Simulation summary

At the HSE06 ΔSCF on r2SCAN+rVV10 geometries level, a C atom (bonded to N and 3 C; one of 2 alike) of intact adsorbed Mo(NtBu)2(NMe2)2 on amorphous SiO2 with a surface fluorine density of 4.1 nm⁻² (adsorbate coverage of 0.69 per nm²) (remark: not checked against measurements; one small patch, and a learned potential made the glass; the surface is metastable, as it has a lower form) shows a core-level C 1s binding-energy shift (relative to C bonded to N and 3 C in gaseous Mo(NtBu)2(NMe2)2) of 0.80 eV.
According to r²SCAN, an O atom (bonded to 2 In, 1 Ga and 1 Zn; 2.32 Å from the defect) at interstitial H (charge +1; as a hydroxyl; nearest metals In at 2.6 Å, In at 2.6 Å, In at 2.6 Å, Ga at 2.7 Å and In at 2.8 Å) in amorphous In-Ga-Zn-O (In:Ga:Zn = 3:1:1) (remark: not checked against measurements; a learned potential made the glass; includes a lasting rearrangement of the glass; without the cell's charged background, about 0.2 eV higher per unit of positive charge; with the core hole its sign may differ) has an initial-state ΔBE(O 1s) vs. the O mean in the defect-free film of -0.16 eV and an initial-state O 1s core-level shift (CLS) from the same atom's binding energy in the pristine structure of -0.10 eV.
According to HSE06, the Mg_Al-Ca_Al complex in w-aluminium nitride (charge +1, spin 3/2, about Cs symmetry, nucleus: N with 2 Al at 1.86 to 1.87 Å, 1 Mg at 2.11 Å and 1 Ca at 2.20 Å, with the most spin) (remark: a state with opposed spins is lower; the ground state is unsure) has a ¹⁴N A-tensor eigenvalue of smallest magnitude of -5.33 MHz, a ¹⁴N HFC principal value Aii (second largest in magnitude) of -5.71 MHz, an A(¹⁴N) principal value (largest in magnitude) of 29.8 MHz and a core spin-polarisation contribution to the ¹⁴N Fermi contact term of -11.8 MHz.
According to RPBE//r2SCAN+rVV10, the etch step (*Cl)(*SH)2ZnCl → the surface without it + ZnCl2(g) (ZnCl2 leaving; once the site has reacted with 2 HCl) on bare zinc-blende ZnS(110) (1.22 nm² cell) (remark: not checked against measurements) has a reaction energy with the separated products as the final state of 0.19 eV.
At the RPBE level, a Si dangling bond (backed by three Si) near the interface of Al2O3 on Si(001) (0.5 Å into the Si from interface 2, the lower (001) face of Si against Al2O3, total charge 0, reaction: Si-H + H2O → Si-OH + H2) (remark: one path at one site in one model; the reactants have a lower arrangement; not checked against measurements) shows an initial-state energy relative to the isolated neutral passivated site and gas-phase H2O of 0.41 eV.
According to HSE06 on r2SCAN+rVV10 geometries, polar orthorhombic (Pca21) HfO2 with Ca on 6.25% of the cation sites and compensating vacancies on 3.12% of the O sites ((001) thin film, in-plane biaxial strain -2%, one Hf30Ca2O62 quasirandom supercell, homogeneous ferroelectric switching along the Pbcm path in which O²⁻ penetrates the cation planes) has a calculated Eg (at the transition state) of 4.8 eV.
At the optB88-vdW//rev-vdW-DF2 level, the cleavage of SiH3CH3* into SiH2CH3* and H* on the (111) face of Ni/Si-terminated NiSi predosed with 1.9 acac per square nanometre (1.54 nm² cell, acac: acetylacetonate) (remark: not checked against measurements) shows a reaction energy at infinite separation of the adsorbed species of -0.87 eV.
According to ωB97M-V/SMD//B3LYP-D4, solution-phase oxidation of the Ge-Ge linkage of GeH(GeH3)(OH)-GeH3 (a molecular cluster representing germanium) by H2O2 together with F⁻ in water (3 more explicit waters, c(etchant) = 1 mol/L, etchant preassembled, oxidation in one step) (remark: this method missed its lab check; the change with temperature is unreliable; ωB97M-V's barriers for Ge and SiGe are far above those from measured etch rates) has a Gibbs free energy barrier at 80 °C (largest rise from the reactants or any preceding minimum) of 159.5 kJ/mol and a base-10 logarithm of the per-bond Eyring rate in s⁻¹ at 80 °C and a pre-associated etchant concentration of 1 mol L⁻¹ of -10.7.
According to r²SCAN, v_Mg in periclase (magnesia) (net spin moment: 3 μB for charge +1, 2 μB for charge 0) (remark: one charge would lose its carrier to a band; depends on the cell's size; such values missed their lab check) has an emission FWHM at 0 K for electron capture in charge state +1 of 0.47 eV.
According to RPBE//r2SCAN+rVV10, the etch step (*Ge)(*Si)GeF2 + HF(g) → (*Si)GeF3 + *GeH (HF breaking the Ge-Ge back bond; once the site has reacted with 1 HF) on hydrogen-passivated Si0.5Ge0.5(100)-2×1 surface with a single H bonded to every dimer atom (reactive Ge, pre-reaction bond lengths F 1.75, F 1.77, Si 2.39, Ge 2.43 Å, 2.43 Å bond broken, 1.22 nm² supercell) (remark: not checked against measurements; one random arrangement of the alloy) has an adsorption energy ΔE_ads of the unreacted species (more negative = more strongly bound) of -0.14 eV and an energy change on forming the product from the separated reactants of 0.40 eV.
According to r2SCAN+rVV10, a surface Ru atom (bonded to 2 H and 9 Ru, and to Si of the adsorbate; level with the adsorbate-free surface's top heavy atom; one of 2 alike) beside intact adsorbed SiH2 on Ru(0001), with a full layer of H in fcc hollows (coverage 0.99 per nm²) (remark: a bond of the surface opens) has a min. Ru-H bond distance of 1.80 Å, a largest bonded Ru–H distance of 1.81 Å, a Ru-Ru bond length (min) of 2.65 Å, a longest Ru–Ru bond length of 2.74 Å and a r(Ru_surf–Si_ads) of 2.36 Å.
At the LAK on r2SCAN geometries level, a Zn atom (bonded to 4 O; 3.61 Å from the defect) at interstitial H (charge -1; as H on metal; nearest metals In at 1.7 Å, In at 1.8 Å, In at 2.7 Å, Zn at 3.4 Å and Zn at 3.6 Å) in a-InZnO (In:Zn = 5:1) (remark: such values missed their lab check; a learned potential made the glass; usually not the lowest form at this charge) shows a C_Q(⁶⁷Zn) of 30.7 MHz.
At the r²SCAN level, an O atom (bonded to 2 In, 1 Ga and 1 Zn; 2.67 Å from the defect) at an O vacancy (charge +2; the missing O was bonded to 2 In and 1 Zn; nearest metals In at 2.3 Å, Zn at 2.6 Å, Zn at 2.8 Å, In at 2.9 Å and Zn at 3.2 Å) in amorphous In-Ga-Zn-O (In:Ga:Zn = 2:1:2) (remark: not checked against measurements; a learned potential made the glass; without the cell's charged background, about 0.2 eV higher per unit of positive charge; with the core hole its sign may differ) shows an initial-state ΔBE(O 1s) vs. the O mean in the defect-free film of 0.85 eV and an initial-state O 1s core-level shift (CLS) from the same atom's binding energy in the pristine structure of 0.52 eV.
According to rev-vdW-DF2, the formation of adsorbed 1,5-cyclooctadiene and O* from cyclo[CH(O)CH2CH2CHCHCH2CH2CH]* on Rh(100) (cod: 1,5-cyclooctadiene) has a length of the breaking O-C bond in the transition state of 2.05 Å, a TS imaginary mode frequency with a frozen slab (absolute value) of 368 cm-1, a net atomic Bader charges summed over the adsorbate in the transition state of -0.70 e and a ΔZPE‡ (forward) of -0.05 eV.
According to LAK on r2SCAN geometries, an O atom (bonded to 1 In and 2 Ga; 3.61 Å from the defect) at an O vacancy (charge +2; the missing O was bonded to 1 In and 2 Ga; nearest metals Ga at 2.5 Å, In at 2.7 Å, In at 3.4 Å, Ga at 3.6 Å and Ga at 3.7 Å) in a-InGaO (In:Ga = 1:5) (remark: such values missed their lab check; a learned potential made the glass; includes a lasting rearrangement of the glass) has a nuclear quadrupole coupling constant C_Q of ¹⁷O of 6.13 MHz.
At the ωB97M-V//ωB97X-D3(BJ) level, gaseous NiCl2(tmeda) (name: dichloro(tetramethylethylenediamine)nickel) (remark: not checked against measurements; a ground state's spin is unsure) shows an AIE of 8.44 eV.
According to HSE06+rVV10 on r2SCAN+rVV10 geometries, single Sc atom on free-standing ML 1H-MoSe2 with one empty Se column (remark: the same calculation in r2SCAN+rVV10 missed its lab check) has an E_sheet + E_free atom − E_sheet+atom at the most stable site of 4.64 eV, a transition-state energy relative to the isolated atom, for passage through the sheet of -3.00 eV, a ΔE at the most stable site, relative to an adatom on the defect-free sheet of -3.03 eV and a transition-state energy of through-layer migration, adatom on the pristine layer as reference of -1.39 eV.
According to HSE06 on r2SCAN geometries, Zn2SnO4 (P4122):Ta_Zn 6.25%, 1.5×10²¹ cm⁻³ (charge-neutral periodic doping, site bonded to 6 oxygen atoms, cell fixed to the undoped r2SCAN lattice, dopant site symmetry 1, no spin-orbit interaction) (remark: not checked against measurements; one dopant per cell can't show mixed charge states) has a host-band free-carrier count per dopant of 0.00.
At the r²SCAN level, substitutional Mn (on Si) at the (131) twin interface in Strukturbericht C54 TiSi2 (1.37 solute atoms per nm², with a the shortest axis and c the longest) (remark: not checked against measurements) shows a segregation energy from the same sort of site in bulk TiSi2 (negative if bound) at the most stable site of -0.79 eV.
At the r2SCAN+rVV10 level, the reaction SiH4(g) + NH2* → NH(SiH3)* + H2(g) (exchange with a surface group; the molecule's Si atom gives one of its own H atoms to the leaving group, and takes the surface's) at a surface In atom on (0001) surface of InN, hydrogen-terminated away from the reaction site (H on 3 of every 4 surface atoms, including a neighbouring In, 1.30 nm² slab cell) (remark: the surface rearranged as it relaxed) shows a Si-N internuclear distance across the new bond in the optimized product structure of 1.69 Å and a Si-H internuclear distance across the new bond in the optimized product structure of 1.48 Å.
According to HSE06, the N_O-Cl_O complex in baddeleyite (zirconium oxide) (charge -1, spin 1/2, on the O site with 4 Zr at a mean 2.21 Å and the O site with 3 Zr at a mean 2.09 Å, about C1 symmetry, nucleus: Zr with 7 O at 2.06 to 2.28 Å, 3.11 Å from the atom with the most spin) (remark: not checked against measurements) has a quadrupolar coupling constant of ⁹¹Zr of -7.61 MHz and an asymmetry parameter η of 0.84.
At the r²SCAN level, a vacancy of Te next to interstitial H in zinc-blende CdTe [F-43m] (charge +1) (remark: such values missed their lab check, which had only other elements) shows a Cd 3d binding-energy shift from the defect-free crystal in the initial-state approximation (average of 2 atoms 5.0 Å from the defect center) of 0.15 eV and a Te 3d binding-energy shift from the defect-free crystal in the initial-state approximation (average of 4 atoms 5.1 Å from the defect center) of 0.36 eV.
At the r2SCAN ΔSCF on r2SCAN+rVV10 geometries level, an N atom (in C6H16NSi; bonded to 2 C and Si, and to Cu of the surface) of reacted SiH3(NiPr2) (split into C6H16NSi (on Cu and O) and H (on Cu)) on pristine Cu2O(111) (adsorbate coverage of 0.81 per nm²) (remark: its lab check passed, but had no case like this; another termination may be more stable; the surface is metastable, as it has a lower form; includes a rearrangement of the slab; other products may be lower) shows an EB(N 1s) (adsorbate-free surface E_vac = 0, calibrated to one experimental line) of 404.58 eV.
According to r2SCAN+rVV10, a single V adatom on Mo(110) (remark: this method missed its lab check on metal adatoms; functionals disagree on its spin) has an E_ads (vs. isolated atom, negative = bound) of -4.298 eV.